DFT results

| Formula | Symmetry | System | Method | Calculated direct band gap [eV] |
|---|---|---|---|---|
| Sc5Al3N8 | R-3m | at 12 GPa | LDA | 1.344 |